Q: What does r2SCAN give for Nb2OF4 (Im-3m) (remark: the magnetic order is undecided)?
A: The net magnetization is 0.07 μ_B/atom.